Computed values

Calculations on SnScTe (space group P4/nmm) with r2SCAN+SOC yield a formation energy of -0.87 eV/atom.

With DFT (r2SCAN), we obtain for LiCa2NS (space group P4/mmm) an optical transition energy (median) of 5.820 eV.

Calculations on Pb₂Ru (space group I4/mcm) (at 6 gigapascals) with PET-MAD-S 1.6 (machine-learned potential) yield an average volume per atom of 20.8 Å3/atom.

Calculations on lithium thiogallate (LiGaS₂) (space group P-4m2) with TM yield a formation energy of -1.08 eV/atom.

Calculations on SnCoMn₂ (space group F-43m) with SCAN (remark: doubtful: the run may have ended in a false, metastable or unconverged electronic or spin state) yield a spin polarisation near the Fermi level of 21.00 % and a maximum atom-resolved spin moment of 3.816 μ_B.

With DFT (r2SCAN), we obtain for RbYS2 (space group P-3m1) a formation energy of -2.14 eV/atom.

With DFT (LDA), we obtain for CaBaOS (space group P6₃mc) a formation energy of -2.59 eV/atom.

Calculations on GaMoOCl₄ (space group C2) with r2SCAN+rVV10 yield a formation energy of -1.28 eV/atom.

Calculations on Ca₄MgO₅ (space group I4/m) with DFT-PBEsol yield a bulk modulus of 120 GPa.

Calculations on CuBSe₂ (space group C2/m) with PET-OMat-S (machine-learned potential) yield a bulk modulus of 30 GPa.

Calculations on Zn₃MgTeSe₃ (space group Pm) with AM05 yield a formation energy of -0.70 eV/atom.

Calculations on CrGaV2O8 (space group C2/m) with DFT-PBEsol yield a maximum atom-resolved spin moment of 2.353 μ_B.